Computed values

[DFT-HSE06] Rb3NaH4Po4 (space group No. 44) (remark: doubtful): calculated minimum direct band gap = 0.697 eV
[DFT-HSE06] K2ZrBr5I (space group I4mm): calculated minimum direct band gap = 3.467 eV
[DD-RSH-CAM] BiO2 (space group No. 15): calculated minimum direct band gap = 2.985 eV; vs lab value: optical gap 2.0 eV (monoclinic, powder, UV-Vis diffuse reflectance)
[HSE06+D3] monoclinic As2Te3: calculated minimum direct band gap = 0.851 eV; vs lab value: band gap 1.0 eV (298 K)
[vdW-DF3-opt1] KTlO (space group No. 166): calculated minimum direct band gap = 1.601 eV
[DFT-HSE06] ZrHf2S2Se4 (space group No. 164): calculated minimum direct band gap = 1.870 eV
[LAK] Ba2HgTe2F2 (space group No. 115): calculated minimum direct band gap = 1.579 eV
[GW (G₀W₀@r2SCAN)] YBiO2I2 (space group No. 99), +2% biaxial strain in the (001) plane: calculated minimum direct band gap = 3.435 eV